Calculated properties

| Crystal | Symmetry | System | experiment | Functional | Result |
|---|---|---|---|---|---|
| Bi2S3 | - | two-dimensional (2D) nanosheet | - | GGA-PBE | unit-cell parameter a 4.052 angstrom; average nearest-neighbor distance ⟨dNN⟩ 2.797 angstrom; out-of-plane distance between the outermost atoms 6.635 angstrom; minimum first-shell distance around Bi 2.746 angstrom; maximum distance from Bi to its first-shell neighbors 3.001 angstrom |
| SnGeSi | Imm2 | +3% uniaxial strain along [100] | - | r2SCAN meta-GGA | unit-cell parameter a 4.255 angstrom; b lattice parameter 4.160 angstrom; unit-cell edge length c 17.61 angstrom; density 4.677 g/cm3; average nearest-neighbor distance ⟨dNN⟩ 2.518 angstrom; minimum first-shell distance around Ge 2.466 angstrom |
| orthorhombic CaCoOS | Cmcm, orthorhombic | - | - | GGA-PBE | unit-cell parameter a 3.646 angstrom; b lattice parameter 12.00 angstrom; unit-cell edge length c 5.670 angstrom; density 3.939 g/cm3; average nearest-neighbor distance ⟨dNN⟩ 2.167 angstrom |
| IrPtO4 | P-3m1 | -0.8% biaxial strain in the (0001) plane | - | PBE+D3(BJ) | unit-cell parameter a 3.119 angstrom; unit-cell edge length c 8.443 angstrom; density 10.53 g/cm3; average nearest-neighbor distance ⟨dNN⟩ 2.030 angstrom; minimum first-shell distance around O 2.021 angstrom; maximum distance from O to its first-shell neighbors 2.039 angstrom |
| orthorhombic TaNb3N4 | Pmm2, orthorhombic | -1.5% biaxial strain in the (001) plane | - | GGA-PBEsol | unit-cell parameter a 2.911 angstrom; b lattice parameter 5.435 angstrom; unit-cell edge length c 5.168 angstrom; density 10.47 g/cm3; average nearest-neighbor distance ⟨dNN⟩ 2.171 angstrom; minimum first-shell distance around Nb 2.170 angstrom |
| rhombohedral GaAl2B2N5 | R3m, rhombohedral | - | - | GGA-PBE | unit-cell parameter a 2.940 angstrom; unit-cell edge length c 36.07 angstrom; density 3.974 g/cm3; average nearest-neighbor distance ⟨dNN⟩ 1.713 angstrom; minimum first-shell distance around B 1.522 angstrom; maximum distance from B to its first-shell neighbors 1.528 angstrom |
| trigonal Pb3Si5 | P3m1, trigonal | - | - | rev-vdW-DF2 | unit-cell parameter a 3.807 angstrom; unit-cell edge length c 16.97 angstrom; density 5.940 g/cm3; average nearest-neighbor distance ⟨dNN⟩ 2.494 angstrom; minimum first-shell distance around Si 2.329 angstrom; maximum distance from Si to its first-shell neighbors 2.345 angstrom |
| MnRhGe | P-62m | -1% uniaxial strain along [1-100] | unstrained MnRhGe (C22 type, P-62m): a = 6.55, c = 3.56 Å | GGA-PBEsol | unit-cell parameter a 6.433 angstrom; unit-cell edge length c 3.575 angstrom; density 8.909 g/cm3; average nearest-neighbor distance ⟨dNN⟩ 2.498 angstrom; minimum first-shell distance around Rh 2.426 angstrom; maximum distance from Rh to its first-shell neighbors 2.445 angstrom |
| vacancy-ordered double perovskite Cs2SnCl6 | - | - | a = 10.37 Å (K2PtCl6 type (J1_1)) | r2SCAN meta-GGA | unit-cell parameter a 10.48 angstrom; density 3.446 g/cm3; average nearest-neighbor distance ⟨dNN⟩ 2.733 angstrom |
| GaVO4 | Cmmm | - | - | r2SCAN meta-GGA | unit-cell parameter a 6.270 angstrom; b lattice parameter 6.564 angstrom; unit-cell edge length c 2.859 angstrom; density 5.212 g/cm3; average nearest-neighbor distance ⟨dNN⟩ 1.874 angstrom |
| Ti2Nb2Si3Ge | Pmm2 | - | - | GGA-PBEsol | unit-cell parameter a 3.568 angstrom; b lattice parameter 4.529 angstrom; unit-cell edge length c 7.512 angstrom; density 5.998 g/cm3; average nearest-neighbor distance ⟨dNN⟩ 2.556 angstrom |
| orthorhombic CoZnGeO4 | Pnma, orthorhombic | - | - | PBE+U | unit-cell parameter a 10.46 angstrom; b lattice parameter 6.140 angstrom; unit-cell edge length c 5.015 angstrom |
| tetragonal Zr2In3Al3 | P-4m2, tetragonal | - | - | GGA-PBE | unit-cell parameter a 4.303 angstrom; unit-cell edge length c 8.636 angstrom; density 6.311 g/cm3; average nearest-neighbor distance ⟨dNN⟩ 3.012 angstrom; minimum first-shell distance around Zr 2.998 angstrom; maximum distance from Zr to its first-shell neighbors 3.099 angstrom |
| MgZnSSe | P3m1 | at 3 GPa | - | r2SCAN meta-GGA | unit-cell parameter a 3.939 angstrom; unit-cell edge length c 12.93 angstrom; density 3.836 g/cm3; average nearest-neighbor distance ⟨dNN⟩ 2.375 angstrom; minimum first-shell distance around Zn 2.305 angstrom; maximum distance from Zn to its first-shell neighbors 2.422 angstrom |
| monoclinic ZrTiO4 | P2/c, monoclinic | - | ZrTiO4 (orthorhombic, Pbcn): density = 5.15 g/cm³ (theoretical density from unit cell) | GGA-PBE | unit-cell parameter a 5.516 angstrom; b lattice parameter 5.532 angstrom; unit-cell edge length c 5.829 angstrom; density 4.287 g/cm3; average nearest-neighbor distance ⟨dNN⟩ 1.962 angstrom; ∠(a, c) of the conventional cell 117.8 deg |
| rhombohedral Li3Zr2Ir3B | R3m, rhombohedral | -0.75% uniaxial strain along [0001] | - | GGA-PBEsol | unit-cell parameter a 5.697 angstrom; unit-cell edge length c 13.17 angstrom; density 10.64 g/cm3; average nearest-neighbor distance ⟨dNN⟩ 2.219 angstrom; minimum first-shell distance around Zr 2.600 angstrom; maximum distance from Zr to its first-shell neighbors 2.907 angstrom |
| rhombohedral GeSb2S4 | R3m, rhombohedral | - | - | rev-vdW-DF2 | unit-cell parameter a 3.864 angstrom; unit-cell edge length c 37.68 angstrom; density 4.543 g/cm3; average nearest-neighbor distance ⟨dNN⟩ 2.661 angstrom; minimum first-shell distance around Sb 2.664 angstrom; maximum distance from Sb to its first-shell neighbors 2.914 angstrom |
| ZrPdNi2Si4 | Pm | +3% biaxial strain in the (001) plane | - | GGA-PBEsol | unit-cell parameter a 5.603 angstrom; b lattice parameter 3.729 angstrom; unit-cell edge length c 10.90 angstrom; density 6.286 g/cm3; average nearest-neighbor distance ⟨dNN⟩ 2.378 angstrom; minimum first-shell distance around Zr 2.712 angstrom |
| WMoN2 | C2/m | +0.5% uniaxial strain along [010] | - | GGA-PBE | unit-cell parameter a 12.49 angstrom; b lattice parameter 2.868 angstrom; unit-cell edge length c 7.573 angstrom; density 12.58 g/cm3; average nearest-neighbor distance ⟨dNN⟩ 2.174 angstrom; minimum first-shell distance around W 2.158 angstrom |
| monoclinic CdZn2O3 | Cm, monoclinic | +3.6% biaxial strain in the (001) plane | - | GGA-PBEsol | unit-cell parameter a 17.98 angstrom; b lattice parameter 3.434 angstrom; unit-cell edge length c 5.688 angstrom; density 5.881 g/cm3; average nearest-neighbor distance ⟨dNN⟩ 2.018 angstrom; minimum first-shell distance around O 1.946 angstrom |
| cubic Ti3Fe3B | Fd-3m, cubic | - | - | GGA-PBE | unit-cell parameter a 11.35 angstrom |
| tetragonal Au3Cu2Ag3 | P-4m2, tetragonal | -3% biaxial strain in the (001) plane | - | GGA-PBE | unit-cell parameter a 3.919 angstrom; unit-cell edge length c 8.424 angstrom; density 13.37 g/cm3; average nearest-neighbor distance ⟨dNN⟩ 2.771 angstrom; minimum first-shell distance around Cu 2.771 angstrom; maximum distance from Cu to its first-shell neighbors 2.889 angstrom |
| rhombohedral Li3Fe3NbO8 | R-3m, rhombohedral | - | - | GGA-PBE | unit-cell parameter a 6.030 angstrom; unit-cell edge length c 14.91 angstrom; density 4.342 g/cm3; average nearest-neighbor distance ⟨dNN⟩ 2.056 angstrom |
| trigonal NaCr6Ag2O12 | P-3, trigonal | - | - | PBE+U | unit-cell parameter a 9.282 angstrom; unit-cell edge length c 3.032 angstrom |